zirconium niobium ruthenium silicide (Zr2NbRu5Si2) [P4/mbm] / DFT (r2SCAN) / ΔH_f -0.72 eV/atom
La12InSn3 intermetallic [P4/mmm] / DFT (r2SCAN) / second-order elastic constant C11 64.1 GPa / second-order elastic constant C12 27.4 GPa / second-order elastic constant C13 27.4 GPa / second-order elastic constant C33 63.0 GPa / second-order elastic constant C44 30.3 GPa / second-order elastic constant C66 29.9 GPa
rubidium platinum hydride (Rb2PtH6) [Fm-3m] / DFT (r2SCAN) / ∂E_g/∂p -55.1 meV/GPa / calculated ∂E_g/∂(ln V) 0.89 eV / calculated direct band gap deformation potential ∂E_g,dir/∂ln V 0.93 eV / bulk modulus B 16.2 GPa
GeV4Se8 [I-4m2] / DFT (r2SCAN) / volume magnetization μ_0M 0.32 T / spin polarization ratio at the Fermi level 84 %
Pr2Ta3O8Se2 [Pnnm] / DFT (r2SCAN) / avg. Bader charge (Pr) 2.21 e / avg. Bader charge (Ta) 2.70 e / avg. Bader charge (O) -1.30 e / avg. Bader charge (Se) -1.06 e
MgSi23 [Pm-3n] / DFT (r2SCAN) / average QTAIM atomic volume of Mg 11.0 Å3 / average QTAIM atomic volume of Si 21.7 Å3
ordered Cs0.5Na0.5AcO2 [Cmcm] / DFT (r2SCAN) / avg. Bader charge (Cs) 0.79 e / avg. Bader charge (Na) 0.83 e / avg. Bader charge (Ac) 2.17 e / avg. Bader charge (O) -1.49 e
Fe2RhPt3 intermetallic [Cmmm] / DFT (r2SCAN) / average interband contribution to Im(ε) in the 800–2500 nm range 48
silver vanadium oxide (AgV4O10) [P1] / r2SCAN+U / second-order elastic constant C44 4.6 GPa / second-order elastic constant C55 11.1 GPa / second-order elastic constant C66 47.8 GPa / second-order elastic constant C14 5.2 GPa / second-order elastic constant C15 3.0 GPa / second-order elastic constant C16 6.0 GPa
Zr3CoCu2 intermetallic [Cmmm] / DFT (r2SCAN) / reflectivity (450 nm) 42 % / reflectivity (550 nm) 47 % / reflectivity (633 nm) 51 % / reflectivity (650 nm) 52 %
BaCo2F6 [P-31m] / r2SCAN+U / net spin moment 0.67 μB/atom
K2AgSbCl6 [P-1] / r2SCAN+rVV10 / m_h* (⊥ ab plane) 0.27 m0 / m*_h (∥ [1−10]) 0.86 m0 / hole mass 2° off [110] 1.1 m0
gold tin antimonide (Au8SnSb2) [P-1], 119Sn Mössbauer parameters / DFT (r2SCAN) / Sn Mössbauer isomer shift with respect to CaSnO3 or SnO2 2.38 mm/s / QS(Sn) -0.88 mm/s / V_zz at the Sn nucleus 9.93 ×10²¹ V/m² / (V_xx − V_yy)/V_zz at the Sn site 0.64
Pd5AuIn4 [P4/mmm] / DFT (r2SCAN) / bulk modulus K 140 GPa
SbO2(OH) [Fdd2], 121Sb Mössbauer spectrum / DFT (r2SCAN) / isomer shift (IS) at the Sb site relative to InSb 8.67 mm/s / Sb Mössbauer quadrupole coupling constant e²qQ -9.55 mm/s / V_zz at the Sb nucleus 21.8 ×10²¹ V/m² / (V_xx − V_yy)/V_zz at the Sb site 0.17
strontium palladium gallium germanide (SrPdGa2Ge) [Imm2] / DFT (r2SCAN) / ρλ product along the least favorable axis 18.4 ×10⁻¹⁶ Ω m²
WICl3 [C2/m] / r2SCAN+U+rVV10 shifted to the HSE06 gap / static refractive index n(0) 2.30 / high-frequency dielectric constant 5.27 / index of refraction at 589 nm 2.26 / birefringence in the long-wavelength limit 0.220 / birefringence Δn at 589 nm 0.465 / energy at which direct absorption first reaches 1 per micrometre 1.32 eV
La2PN4 [Pnma] / DFT (r2SCAN) / shortest P–N distance 1.62 Å / shortest La–N distance 2.42 Å
barium tin oxide (Ba4Sn2O) [P2_1/m] / DFT (r2SCAN) / ΔH_f -1.31 eV/atom
NiPd2Cu intermetallic [P4/mmm] / DFT (r2SCAN) / m(Ni) 0.94 Bohr magnetons / m(Pd) 0.23 Bohr magnetons
ZrRh intermetallic [Cmcm] / DFT (r2SCAN) (remark: metallic, and in good metals electrons carry most of the heat) / Pugh ratio (K/G) 3.14 / longitudinal elastic wave velocity (v_l) 5.26 km/s / shear wave velocity 2.49 km/s / average acoustic velocity 2.80 km/s / T_Debye 318 K / κ_ph,min 0.83 W/mK; vs expt.: ZrRh (phase not stated): Debye temperature = 300 K (calorimetric)
thallium manganese palladium bromide (Tl2MnPdBr6) [C2/m] / r2SCAN+U+rVV10 / energy above the hull (EAH) 27 meV/atom / crystallographic density D_x 6.15 g/cm3 / heat of formation with spin-orbit effects included -0.829 eV/atom
V5Ir intermetallic [Cmmm] / DFT (r2SCAN) / lightness (L*) 81 / redness (a*) 4 / b* value 3 / CIELAB chroma C* 5
Nb3SiN [Cmcm] / DFT (r2SCAN) / ρλ product along the least favorable axis 36.6 ×10⁻¹⁶ Ω m²